Relaxed structures from a DFT study of interstitial H near the interface of SiO2 on Si(111)

They can include metastable forms and reference structures, such as a clean host or a free molecule. Learned potentials proposed many of the starting structures, and made any amorphous part.

A periodic cell (H7O85Si182, charge +1), relaxed in r2SCAN:
274
Lattice="11.5491 0 0 0 13.3358 0 -0.2515 0.7446 30.4363" pbc="T T T"
Si 9.539 3.627 0.547
Si 7.612 0.201 0.634
Si 11.438 0.286 0.68
Si 1.952 3.453 0.727
Si 0.027 6.901 0.721
Si 3.747 6.934 0.726
Si 1.853 10.277 0.703
Si 5.606 10.336 0.68
Si 9.589 10.264 0.657
Si 3.779 0.39 0.765
Si 5.67 3.6 0.801
Si 7.612 6.853 0.829
Si 7.591 9.168 1.328
Si 7.643 2.463 1.375
Si 11.455 2.51 1.426
Si 1.848 12.521 1.418
Si 1.892 5.718 1.474
Si 9.606 5.809 1.468
Si 11.492 9.139 1.472
Si 3.751 9.155 1.506
Si 5.672 12.526 1.491
Si 9.542 12.474 1.464
Si 5.655 5.817 1.562
Si 3.817 2.501 1.736
Si 7.62 9.16 3.733
Si 7.646 2.474 3.768
Si 11.472 2.496 3.804
Si 1.874 5.776 3.837
Si 9.588 5.807 3.823
Si 11.48 9.144 3.824
Si 1.849 12.5 3.794
Si 5.692 12.501 3.845
Si 9.55 12.482 3.818
Si 5.687 5.824 3.892
Si 3.776 9.155 3.851
Si 3.793 2.489 4.027
Si 1.825 1.364 4.644
Si 9.555 1.371 4.595
Si 7.643 4.7 4.58
Si 11.489 4.698 4.633
Si 1.852 8.018 4.598
Si 9.536 8.045 4.579
Si 5.714 8.061 4.614
Si 3.762 11.386 4.619
Si 7.621 11.364 4.586
Si 11.479 11.375 4.594
Si 5.744 1.369 4.659
Si 3.782 4.722 4.708
Si 7.645 4.712 6.941
Si 1.838 1.359 7.004
Si 5.732 1.365 7.003
Si 9.555 1.371 6.959
Si -0.057 4.708 6.982
Si 3.795 4.721 7.033
Si 1.86 8.03 6.953
Si 9.55 8.044 6.954
Si 5.719 8.057 6.972
Si 3.774 11.38 6.981
Si 7.634 11.362 6.951
Si 11.477 11.371 6.955
Si 9.556 3.597 7.735
Si 11.482 6.937 7.747
Si 1.843 10.251 7.741
Si 7.645 0.24 7.758
Si 11.456 0.245 7.775
Si 3.784 0.265 7.776
Si 1.862 3.595 7.761
Si 5.735 3.598 7.751
Si 3.789 6.948 7.766
Si 7.63 6.931 7.758
Si 5.706 10.274 7.762
Si 9.556 10.263 7.757
Si 3.789 0.265 10.144
Si 1.892 3.613 10.107
Si 5.749 3.604 10.096
Si 9.553 3.618 10.085
Si -0.05 6.942 10.108
Si 3.796 6.939 10.114
Si 7.631 6.938 10.127
Si 1.84 10.24 10.096
Si 5.711 10.27 10.121
Si 9.561 10.263 10.127
Si 7.633 13.572 10.11
Si 11.46 13.563 10.138
Si -0.07 2.489 10.8
Si 3.824 2.514 10.884
Si 7.661 2.458 10.869
Si 1.875 5.829 10.909
Si 5.703 5.81 10.912
Si 9.573 5.839 10.877
Si -0.08 9.146 10.945
Si 3.775 9.159 10.881
Si 7.636 9.165 10.919
Si 1.851 12.455 10.878
Si 5.712 12.48 10.935
Si 9.522 12.476 10.96
Si 0.244 2.674 13.087
Si 7.641 2.495 13.217
Si 3.881 2.564 13.232
Si 9.586 5.844 13.222
Si 3.774 9.161 13.221
Si 1.83 12.435 13.22
Si 1.916 5.848 13.274
Si 5.697 5.799 13.274
Si -0.093 9.135 13.324
Si 7.634 9.144 13.284
Si 9.465 12.4 13.339
Si 5.706 12.479 13.302
H 10.707 1.732 13.792
Si 1.994 1.352 13.853
Si 5.737 1.39 14.044
Si 7.676 4.713 13.957
Si 5.691 8.038 13.97
Si 3.765 11.36 14.04
Si -0.032 4.78 14.056
Si 9.517 8.016 14.144
Si 1.879 8.058 14.072
Si 11.431 11.37 14.093
Si 3.786 4.735 14.207
Si 7.551 11.311 14.226
Si 9.282 1.214 14.279
Si 1.912 1.354 16.135
Si 7.688 4.662 16.267
Si 5.685 8.038 16.288
Si 5.698 1.413 16.387
Si -0.016 4.709 16.403
Si 1.88 8.034 16.428
Si 3.733 11.342 16.387
Si 11.365 11.347 16.449
Si 9.474 7.936 16.538
Si 9.564 1.386 16.627
Si 3.775 4.735 16.656
Si 7.535 11.313 16.656
Si 3.777 13.582 17.044
Si 1.764 10.272 17.121
Si 0.061 13.602 17.081
Si 1.819 3.452 17.176
Si 5.801 3.64 17.181
Si 7.444 6.791 17.182
Si -0.043 6.93 17.194
Si 7.549 13.62 17.248
Si 9.604 3.691 17.265
Si 3.846 7.05 17.339
Si 5.54 10.147 17.308
Si 9.485 10.144 17.338
H 3.729 13.633 18.522
O 0.555 13.783 18.648
O 1.523 2.989 18.745
O 6.916 6.465 18.733
O 6.165 3.866 18.781
O 1.656 10.322 18.75
O 7.332 0.515 18.863
O 9.736 3.931 18.896
O 4.124 7.438 18.94
O 5.22 9.848 18.916
O 9.562 9.904 18.979
Si 0.156 6.842 19.531
Si 1.192 1.626 19.568
Si 6.566 5.168 19.678
H 1.192 5.855 19.91
Si 4.521 8.723 19.891
O 10.231 6.307 20.05
O 0.583 8.31 20.125
O 7.983 11.646 20.051
Si 9.526 4.844 20.238
Si 1.604 9.58 20.18
Si 8.005 13.249 20.194
O 2.531 1.082 20.281
O 9.512 13.796 20.335
Si 8.901 10.359 20.388
O 7.933 4.902 20.495
O 3.125 9.19 20.556
O 0.1 1.911 20.712
O 5.301 5.369 20.673
O 7.977 9.228 21.068
O 5.521 8.487 21.159
O 1.104 10.676 21.243
Si 10.605 0.908 21.438
O 10.04 10.731 21.446
O 4.777 1.364 21.536
O 10.182 4.196 21.54
O 7.204 13.704 21.483
Si 3.178 1.45 21.71
Si -0.136 11.31 22.044
O -0.181 12.922 21.954
O 2.732 2.951 22.138
Si 6.7 9.169 22.068
Si 5.176 5.519 22.285
Si 6.02 0.858 22.425
O 9.97 1.806 22.633
O 1.357 6.822 22.595
O 6.3 10.65 22.59
O 6.621 6.121 22.668
O 3.915 6.445 22.741
Si 10.438 3.353 22.884
O 2.655 13.762 22.857
H 0.58 7.23 22.985
O 5.113 4.113 23.079
O 0.432 3.364 23.263
O 6.605 2.015 23.367
O 5.536 12.99 23.357
Si 2 3.372 23.532
O 7.079 8.426 23.476
Si 2.534 6.342 23.607
O -0.015 10.856 23.572
Si 6.027 11.563 23.897
Si 7.007 6.902 24.016
Si 5.995 3.278 24.143
O 9.711 4.045 24.132
O 2.431 4.807 24.067
Si 2.283 0.697 24.422
O 8.412 6.345 24.627
O 2.384 2.288 24.668
O 0.756 13.607 24.681
O 7.23 4.067 24.789
O 4.818 11.014 24.81
O 7.334 11.742 24.849
O 2.293 10.867 24.941
H 9.867 13.074 24.861
O 5.775 6.605 25.049
O 2.375 7.153 25.007
Si 0.71 10.583 24.979
Si 8.642 4.782 25.063
O 0.568 9.019 25.3
O 5.038 2.842 25.365
O 3.313 13.228 25.369
Si 3.543 11.639 25.588
Si 11.108 13.065 25.631
Si 1.471 7.939 26.092
O 0.02 11.559 26.068
Si 7.542 11.978 26.442
O 9.08 4.673 26.615
Si 5.727 6.264 26.639
O 7.523 13.548 26.82
Si 5.093 3.248 26.93
O 8.945 11.299 26.888
O 10.928 13.986 26.934
O 5.808 4.702 27.036
O 0.351 7.123 26.958
O 7.034 7.041 27.144
O 2.477 8.601 27.179
O 3.755 11.417 27.179
O 4.356 6.789 27.281
O 6.366 11.259 27.258
O 3.629 3.321 27.583
O 5.911 2.12 27.735
O 8.478 2.424 27.802
O 10.93 3.169 27.797
O 10.636 9.372 27.787
Si 7.306 1.349 27.949
O 1.557 1.771 27.904
Si 9.414 3.724 27.885
Si -0.044 1.671 28.028
Si 3.76 8.083 28.02
O 4.907 9.215 28.04
Si 5.023 10.824 27.999
O 9.468 7.051 28.082
Si 10.909 7.783 28.066
Si 9.317 10.275 28.081
Si 7.97 7.63 28.284
O 8.074 9.243 28.256
Si 2.682 2.631 28.68
O 9.216 4.449 29.326
O 9.483 11.116 29.449
O 7.33 14.051 29.435
O 11.077 1.089 29.475
O 0.015 7.608 29.527
O 3.358 7.689 29.523
O 5.072 11.359 29.514
O 3.509 1.573 29.602
O 1.978 3.808 29.57
H 1.618 10.975 29.647
O 7.274 7.212 29.665
H 5.251 4.363 29.757

A periodic cell (H7O85Si182, charge +1), relaxed in r2SCAN:
274
Lattice="11.5491 0 0 0 13.3358 0 -0.2515 0.7446 30.4363" pbc="T T T"
Si 7.607 0.197 0.635
Si 9.535 3.622 0.552
Si 11.432 0.282 0.678
Si 1.95 3.448 0.723
Si 0.024 6.895 0.721
Si 3.745 6.93 0.727
Si 1.849 10.271 0.702
Si 5.603 10.331 0.679
Si 9.583 10.259 0.658
Si 3.774 0.385 0.76
Si 5.668 3.595 0.8
Si 7.609 6.849 0.833
Si 7.586 9.164 1.331
Si 7.639 2.458 1.378
Si 11.453 2.505 1.425
Si 1.843 12.516 1.413
Si 1.889 5.712 1.473
Si 9.603 5.804 1.47
Si 11.488 9.134 1.471
Si 3.748 9.15 1.506
Si 5.667 12.521 1.49
Si 9.537 12.469 1.464
Si 5.651 5.811 1.564
Si 3.814 2.495 1.734
Si 7.614 9.152 3.735
Si 7.641 2.466 3.769
Si 11.469 2.489 3.803
Si 1.869 5.768 3.836
Si 9.582 5.796 3.824
Si 11.475 9.136 3.823
Si 1.845 12.492 3.791
Si 5.687 12.494 3.844
Si 9.545 12.475 3.818
Si 5.68 5.814 3.896
Si 3.771 9.147 3.85
Si 3.788 2.482 4.025
Si 1.821 1.356 4.642
Si 9.551 1.364 4.595
Si 7.636 4.69 4.583
Si 11.485 4.689 4.633
Si 1.847 8.009 4.597
Si 9.531 8.034 4.574
Si 5.708 8.052 4.614
Si 3.757 11.378 4.617
Si 7.616 11.358 4.586
Si 11.475 11.367 4.592
Si 5.739 1.361 4.659
Si 3.774 4.713 4.714
Si 7.638 4.698 6.945
Si 9.545 8.023 6.946
Si 1.834 1.353 7.001
Si 5.725 1.356 7.003
Si 9.552 1.364 6.96
Si 3.78 4.706 7.041
Si 11.487 4.694 6.982
Si 1.855 8.019 6.952
Si 5.712 8.045 6.972
Si 3.769 11.37 6.979
Si 7.628 11.354 6.951
Si 11.475 11.364 6.953
Si 9.552 3.588 7.74
Si 11.478 6.923 7.745
Si 1.838 10.24 7.739
Si 9.553 10.243 7.735
Si 7.641 0.234 7.758
Si 11.455 0.24 7.774
Si 3.778 0.255 7.774
Si 1.848 3.58 7.78
Si 5.725 3.588 7.757
Si 3.782 6.936 7.768
Si 7.624 6.918 7.757
Si 5.7 10.263 7.759
Si 3.781 0.258 10.142
Si 1.859 3.584 10.128
Si 5.733 3.588 10.103
Si 9.557 3.602 10.089
Si -0.053 6.92 10.107
Si 3.787 6.923 10.116
Si 7.625 6.919 10.126
Si 1.837 10.23 10.094
Si 9.56 10.22 10.099
Si 5.705 10.258 10.118
Si -0.079 13.576 10.138
Si 7.619 13.572 10.112
Si -0.091 2.481 10.879
Si 3.804 2.503 10.892
Si 7.657 2.462 10.875
Si 1.87 5.806 10.914
Si 5.695 5.797 10.913
Si 9.568 5.824 10.881
Si -0.076 9.123 10.939
Si 3.77 9.146 10.881
Si 7.628 9.147 10.909
Si 1.847 12.445 10.877
Si 9.529 12.448 10.883
Si 5.704 12.47 10.929
Si -0.02 2.544 13.222
Si 3.822 2.531 13.239
Si 7.616 2.503 13.223
Si 9.589 5.831 13.228
Si 3.768 9.158 13.222
Si 9.495 12.102 13.209
Si 1.837 12.441 13.22
Si 1.909 5.813 13.279
Si 5.676 5.793 13.276
Si -0.075 9.072 13.32
Si 7.632 9.12 13.274
Si 5.704 12.484 13.294
Si 1.896 1.359 13.867
H 9.635 13.543 13.894
Si 5.715 1.391 14.046
Si 7.662 4.727 13.955
Si 5.68 8.031 13.97
Si 3.769 11.36 14.041
Si -0.036 4.746 14.05
Si 1.894 8.018 14.076
Si 9.515 8 14.146
Si -0.059 11.293 14.092
Si 3.777 4.709 14.21
Si 7.53 11.29 14.224
Si 9.582 1.756 14.259
Si 1.938 1.361 16.148
Si 7.697 4.678 16.271
Si 5.692 8.053 16.288
Si 5.71 1.43 16.386
Si -0.005 4.737 16.401
Si 1.885 8.049 16.431
Si 3.743 11.357 16.388
Si 11.369 11.37 16.448
Si 9.481 7.944 16.541
Si 9.607 1.46 16.613
Si 7.557 11.335 16.65
Si 3.78 4.744 16.662
Si 1.772 10.291 17.117
Si 0.081 13.636 17.084
Si 3.8 13.592 17.058
Si 1.821 3.465 17.18
Si 5.811 3.656 17.188
Si 7.448 6.806 17.184
Si -0.034 6.948 17.209
Si 7.593 13.659 17.196
Si 9.625 3.737 17.296
Si 3.852 7.065 17.341
Si 5.553 10.165 17.302
Si 9.498 10.153 17.334
H 3.751 13.63 18.537
O 1.52 2.999 18.748
O 6.919 6.481 18.734
O 1.66 10.339 18.746
O 0.547 13.79 18.664
O 7.4 0.543 18.817
O 6.18 3.881 18.788
O 9.748 3.979 18.923
O 4.131 7.458 18.941
O 5.24 9.863 18.911
O 9.571 9.917 18.974
Si 0.162 6.868 19.548
Si 1.189 1.639 19.575
Si 6.571 5.187 19.683
H 1.194 5.875 19.923
Si 4.535 8.743 19.888
O 7.991 11.666 20.033
O 10.238 6.347 20.082
O 0.6 8.333 20.138
Si 1.617 9.606 20.181
Si 8.021 13.271 20.168
O 2.528 1.094 20.287
Si 9.53 4.885 20.265
O 9.527 13.806 20.349
Si 8.91 10.381 20.381
O 7.934 4.936 20.511
O 3.141 9.221 20.552
O 0.103 1.934 20.724
O 5.301 5.384 20.674
O 7.989 9.252 21.068
O 5.535 8.501 21.154
O 1.117 10.705 21.24
O 10.05 10.762 21.434
O 7.188 13.733 21.433
Si 10.613 0.927 21.452
O 4.77 1.387 21.537
O 10.18 4.226 21.565
Si 3.174 1.466 21.715
Si -0.126 11.331 22.043
O -0.168 12.944 21.97
O 2.725 2.965 22.145
Si 6.711 9.185 22.066
Si 5.174 5.532 22.287
Si 6.026 0.878 22.406
O 9.974 1.825 22.644
O 1.352 6.82 22.6
O 6.305 10.664 22.586
O 6.619 6.134 22.672
O 3.913 6.458 22.741
Si 10.44 3.372 22.901
O 2.657 13.775 22.864
H 0.577 7.23 22.991
O 5.11 4.126 23.081
O 6.621 2.037 23.342
O 0.433 3.386 23.279
O 5.558 13.01 23.346
Si 2.002 3.386 23.543
O 7.088 8.439 23.472
Si 2.535 6.352 23.611
O -0.01 10.86 23.567
Si 6.033 11.58 23.89
Si 7.006 6.917 24.018
Si 6 3.285 24.134
O 2.443 4.818 24.079
O 9.712 4.055 24.152
Si 2.282 0.709 24.428
O 8.409 6.357 24.633
O 2.383 2.299 24.677
O 0.755 13.62 24.685
O 7.226 4.081 24.788
O 4.819 11.037 24.799
O 7.338 11.749 24.848
O 2.294 10.876 24.941
H 9.865 13.078 24.855
O 2.374 7.169 25.008
Si 0.711 10.592 24.978
Si 8.636 4.794 25.072
O 5.773 6.625 25.05
O 0.565 9.029 25.304
O 5.046 2.829 25.353
O 3.311 13.239 25.375
Si 3.544 11.65 25.586
Si 11.104 13.072 25.628
Si 1.468 7.947 26.095
O 0.018 11.567 26.065
Si 7.543 11.98 26.441
O 9.068 4.68 26.626
Si 5.718 6.265 26.636
O 7.522 13.55 26.821
Si 5.087 3.241 26.917
O 8.945 11.3 26.888
O 10.915 13.992 26.932
O 5.791 4.7 27.021
O 0.347 7.127 26.956
O 7.029 7.029 27.151
O 2.471 8.607 27.185
O 3.758 11.419 27.176
O 4.348 6.791 27.279
O 6.367 11.259 27.254
O 3.621 3.307 27.568
O 5.907 2.121 27.731
O 8.474 2.426 27.806
O 10.923 3.173 27.799
O 10.633 9.372 27.791
Si 7.301 1.35 27.949
O 1.547 1.767 27.905
Si 9.407 3.726 27.89
Si -0.054 1.673 28.028
Si 3.757 8.085 28.021
O 4.905 9.215 28.035
Si 5.024 10.824 27.996
O 9.465 7.051 28.084
Si 10.906 7.782 28.067
Si 9.312 10.274 28.08
O 8.068 9.24 28.248
Si 7.966 7.627 28.285
Si 2.678 2.625 28.674
O 9.209 4.449 29.332
O 7.322 14.051 29.435
O 11.066 1.087 29.474
O 0.013 7.604 29.527
O 3.359 7.689 29.524
O 9.473 11.111 29.451
O 5.072 11.355 29.512
O 3.505 1.568 29.598
O 1.98 3.805 29.566
H 1.615 10.967 29.646
O 7.272 7.213 29.669
H 5.251 4.358 29.755

A periodic cell (H7O85Si182, net moment 1 μB), relaxed in r2SCAN:
274
Lattice="11.5491 0 0 0 13.3358 0 -0.2515 0.7446 30.4363" pbc="T T T"
Si 9.526 3.629 0.55
Si 7.602 0.204 0.635
Si 11.425 0.283 0.678
Si 1.941 3.453 0.722
Si 0.018 6.904 0.719
Si 3.74 6.935 0.726
Si 1.839 10.278 0.704
Si 5.596 10.338 0.683
Si 9.575 10.264 0.66
Si 3.768 0.391 0.766
Si 5.657 3.601 0.801
Si 7.602 6.856 0.831
Si 7.578 9.169 1.335
Si 7.63 2.466 1.379
Si 11.443 2.509 1.422
Si 1.836 12.523 1.421
Si 1.88 5.72 1.468
Si 9.596 5.812 1.469
Si 11.478 9.14 1.476
Si 3.739 9.156 1.506
Si 5.662 12.528 1.493
Si 9.529 12.475 1.468
Si 5.645 5.819 1.566
Si 3.803 2.502 1.737
Si 7.602 9.161 3.74
Si 7.628 2.476 3.772
Si 11.455 2.495 3.803
Si 1.85 5.78 3.829
Si 9.569 5.808 3.825
Si 11.461 9.146 3.827
Si 1.833 12.501 3.798
Si 5.676 12.502 3.847
Si 9.532 12.483 3.822
Si 5.666 5.824 3.898
Si 3.758 9.156 3.852
Si 3.774 2.491 4.027
Si 1.807 1.366 4.648
Si 9.537 1.373 4.6
Si 7.624 4.702 4.586
Si 11.471 4.697 4.633
Si 1.833 8.019 4.599
Si 9.518 8.046 4.585
Si 5.695 8.061 4.619
Si 3.745 11.386 4.623
Si 7.604 11.365 4.593
Si 11.462 11.377 4.6
Si 5.726 1.37 4.663
Si 3.752 4.726 4.704
Si 7.621 4.712 6.947
Si 1.817 1.362 7.007
Si 5.71 1.367 7.007
Si 9.537 1.372 6.965
Si 3.746 4.724 7.026
Si 11.467 4.704 6.982
Si 1.837 8.032 6.955
Si 9.529 8.044 6.96
Si 5.696 8.056 6.977
Si 3.755 11.381 6.985
Si 7.615 11.363 6.957
Si 11.458 11.375 6.961
Si 5.688 3.611 7.725
Si 9.534 3.597 7.745
Si 11.46 6.933 7.749
Si 1.822 10.252 7.745
Si 7.627 0.241 7.765
Si 11.439 0.248 7.784
Si 3.763 0.266 7.781
Si 1.825 3.589 7.786
Si 3.763 6.948 7.768
Si 7.609 6.931 7.764
Si 5.687 10.274 7.767
Si 9.539 10.264 7.765
Si 3.766 0.266 10.15
Si 1.829 3.589 10.136
Si 5.684 3.619 10.059
Si 9.542 3.607 10.096
Si -0.07 6.934 10.11
Si 3.767 6.936 10.116
Si 7.613 6.938 10.132
Si 1.821 10.242 10.101
Si 5.695 10.268 10.127
Si 9.549 10.27 10.136
Si 7.62 13.57 10.119
Si 11.445 13.577 10.144
Si 7.596 2.485 10.791
Si 3.783 2.515 10.89
Si 11.437 2.471 10.897
Si 1.851 5.813 10.914
Si 5.678 5.815 10.907
Si 9.553 5.83 10.88
Si 11.455 9.135 10.945
Si 3.755 9.157 10.88
Si 7.625 9.167 10.921
Si 1.831 12.455 10.888
Si 5.695 12.481 10.933
Si 9.522 12.482 10.972
Si 7.357 2.633 13.079
Si -0.027 2.486 13.242
Si 3.808 2.546 13.241
Si 9.58 5.824 13.225
Si 3.749 9.164 13.221
Si 1.826 12.437 13.233
Si 1.877 5.804 13.278
Si 5.654 5.833 13.27
Si -0.09 9.09 13.324
Si 7.638 9.165 13.286
Si 5.71 12.474 13.299
Si 9.534 12.415 13.352
H 8.635 1.939 13.727
Si 1.906 1.358 13.852
Si 7.623 4.764 13.937
Si 5.662 1.382 14.031
Si -0.06 4.699 14.039
Si 5.681 8.07 13.956
Si 3.763 11.36 14.033
Si 1.875 8.014 14.063
Si 9.509 7.997 14.134
Si -0.094 11.319 14.082
Si 3.768 4.723 14.195
Si 7.588 11.346 14.212
Si 9.971 1.149 14.334
Si 1.945 1.331 16.137
Si 7.707 4.637 16.249
Si 5.701 8.033 16.274
Si 5.74 1.409 16.371
Si -0.001 4.704 16.386
Si 1.893 8.026 16.419
Si 3.75 11.336 16.382
Si 11.389 11.343 16.438
Si 9.485 7.93 16.529
Si 9.663 1.37 16.644
Si 3.783 4.726 16.642
Si 7.56 11.318 16.637
Si 3.822 13.577 17.042
Si 1.78 10.263 17.112
Si 0.117 13.585 17.129
Si 1.833 3.436 17.16
Si 5.813 3.634 17.165
Si 7.459 6.773 17.159
Si -0.031 6.921 17.183
Si 7.62 13.63 17.201
Si 9.637 3.674 17.255
Si 3.862 7.041 17.323
Si 5.564 10.144 17.293
Si 9.506 10.144 17.321
H 3.783 13.617 18.522
O 1.542 2.975 18.736
O 6.928 6.457 18.716
O 1.673 10.304 18.746
O 0.653 13.721 18.697
O 7.404 0.532 18.824
O 6.165 3.861 18.773
O 9.742 3.931 18.89
O 4.144 7.431 18.928
O 5.244 9.843 18.907
O 9.57 9.919 18.97
Si 0.165 6.831 19.516
Si 1.246 1.615 19.571
Si 6.574 5.163 19.66
H 1.196 5.84 19.901
Si 4.543 8.716 19.873
O 10.243 6.302 20.055
O 0.602 8.292 20.128
O 7.998 11.667 20.068
Si 9.531 4.841 20.227
Si 1.624 9.561 20.171
Si 8.042 13.274 20.17
O 2.596 1.119 20.299
O 9.555 13.798 20.339
Si 8.916 10.374 20.377
O 7.937 4.901 20.489
O 3.147 9.177 20.55
O 0.152 1.909 20.719
O 5.315 5.368 20.669
O 5.541 8.481 21.149
O 7.994 9.243 21.064
O 1.129 10.651 21.246
Si 10.654 0.905 21.434
O 10.06 10.737 21.436
O 7.231 13.763 21.444
O 10.175 4.182 21.533
O 4.812 1.427 21.574
Si 3.214 1.492 21.732
O -0.135 12.914 21.947
Si -0.111 11.302 22.03
Si 6.715 9.17 22.056
O 2.746 2.983 22.168
Si 5.197 5.515 22.278
Si 6.067 0.887 22.422
O 10.026 1.795 22.642
O 1.385 6.809 22.593
O 6.305 10.646 22.588
O 6.641 6.115 22.668
O 3.94 6.441 22.749
Si 10.45 3.355 22.88
O 2.687 13.794 22.872
H 0.598 7.21 22.967
O 5.139 4.109 23.076
O 0.441 3.426 23.274
O 5.581 13.003 23.334
O 6.658 2.023 23.39
O 7.096 8.427 23.465
Si 2.006 3.399 23.556
Si 2.56 6.349 23.615
O -0.004 10.856 23.565
Si 6.043 11.572 23.884
Si 7.022 6.905 24.01
Si 6.015 3.281 24.148
O 9.696 4.028 24.125
O 2.461 4.822 24.107
Si 2.287 0.716 24.43
O 8.427 6.349 24.625
O 2.364 2.305 24.691
O 0.761 13.612 24.673
O 7.226 4.086 24.818
O 4.824 11.046 24.799
O 7.344 11.742 24.848
H 9.87 13.077 24.847
O 2.301 10.882 24.939
O 5.789 6.616 25.046
O 2.39 7.179 25.005
Si 0.718 10.594 24.973
Si 8.651 4.785 25.064
O 0.575 9.032 25.305
O 5.041 2.836 25.357
O 3.314 13.246 25.381
Si 3.55 11.656 25.585
Si 11.109 13.072 25.619
Si 1.479 7.952 26.093
O 0.024 11.568 26.061
Si 7.545 11.984 26.44
O 9.101 4.68 26.613
Si 5.727 6.264 26.633
O 7.521 13.554 26.817
O 10.921 0.659 26.921
Si 5.082 3.244 26.922
O 8.948 11.309 26.889
O 5.786 4.702 27.031
O 0.356 7.133 26.955
O 7.042 7.021 27.147
O 2.48 8.613 27.184
O 3.761 11.423 27.175
O 4.359 6.801 27.269
O 6.37 11.265 27.256
O 3.616 3.308 27.57
O 5.903 2.121 27.731
O 8.468 2.435 27.788
O 10.926 3.167 27.811
O 10.635 9.378 27.784
Si 7.301 1.355 27.946
O 1.548 1.762 27.91
Si 9.412 3.728 27.887
Si -0.053 1.665 28.031
Si 3.765 8.09 28.02
O 4.912 9.221 28.036
Si 5.027 10.83 27.999
O 9.472 7.055 28.083
Si 10.912 7.79 28.064
Si 9.313 10.277 28.079
O 8.07 9.241 28.234
Si 7.972 7.629 28.282
Si 2.674 2.626 28.679
O 9.203 4.452 29.326
O 7.328 0.725 29.432
O 11.062 1.072 29.47
O 0.016 7.618 29.524
O 3.365 7.689 29.52
O 9.468 11.111 29.451
O 5.071 11.364 29.512
O 3.504 1.571 29.601
O 1.972 3.807 29.564
H 1.602 10.976 29.648
O 7.271 7.223 29.664
H 5.239 4.365 29.756
